In the lab, Si0.5Ge0.5 (alloy, amorphous) shows an optical gap of 1.43 eV (film, hydrogenated a-Si,Ge:H, about 50 at.% Ge, magnetron sputtered, Tauc plot). At the LAK level, SiGe (P6₃/mmc, #194) shows a computed E_gap of 0.0 eV. At the PBE+D3(BJ) level, W₂S₃Se (P3m1, #156) (biaxially strained by -1% in the (0001) plane) shows an average volume per atom of 18 Å³/atom. According to PBEsol, InAl7N8 (Cm) has a theoretical density of 3.916 g/cc, a mean NN distance of 1.902 angstrom, a cell parameter a of 10.17 angstrom, a unit-cell parameter b of 6.328 angstrom, a unit-cell edge length c of 5.478 angstrom and a conventional-cell β of 90.14 degrees. According to r²SCAN+rVV10, TiYAl2O6 (P4/mmm) has a net magnetization of 0.1 μB per atom.